r²SCAN run on Cu2GeSTeSe [P21] finished: average distance from the Ge site to its 4 nearest neighbors = 2.425 angstrom